Calculated properties

Crystal	Symmetry	Case	Method	Electronic DOS in a window of about ±0.2 eV centered on the Fermi energy [states/eV per atom]
Pt5Pd3(110) slab	P4/mmm	9.8 Å thin film	optB88-vdW	1.824